Simulation summary

r2SCAN+rVV10 predicts that In₂Te₂S (110) (space group #44) (Te termination above In) has a surface energy of 0.45 J/m2.
r2SCAN predicts that Nb₃InLiCl₉ (001) (space group #2) (Cl termination above In and Cl) has a surface energy of 0.14 J/m2.
r2SCAN gives RhSrF₆ (101̄) (space group #2) (F termination above F, F and SrRh) a surface energy of 0.25 J/m2.
r2SCAN predicts that In₂PdLa (001) (space group #63) (In termination above LaPd) has a surface energy of 1.06 J/m2.
r2SCAN+rVV10 predicts that BeMgTe₂ (102) (space group #122) (Te termination above Mg₂Be₂Te₂) has a surface energy of 0.49 J/m2.
r2SCAN+rVV10 predicts that AuBaSbTe₃ (111̄) (space group #11) (Te termination above Ba) has a surface energy of 0.41 J/m2.
r2SCAN gives RuBa₂H₆ (110) (space group #225) (2 H termination above Ba₂RuH₂) a surface energy of 0.65 J/m2.
r2SCAN predicts that Rh₃Ni₂Sr (101̄1) (space group #191) (a half-occupied layer of Rh termination above Ni) has a surface energy of 1.85 J/m2.
r2SCAN+U gives 2H delafossite CrCuO₂ (101̄0) (CuO₂ termination above 2 Cr) a surface energy of 1.24 J/m2.
r2SCAN predicts that Co₂HoSi₂ (001) (space group #139) (a half-occupied layer of Ho termination above Si) has a surface energy of 2.00 J/m2.
r2SCAN gives ZnHgS₂ (112) (space group #115) (S termination above HgZn) a surface energy of 0.36 J/m2.
r2SCAN predicts that Ga₃InPd₄La₂ (112) (space group #115) (Ga termination above Pd) has a surface energy of 1.01 J/m2.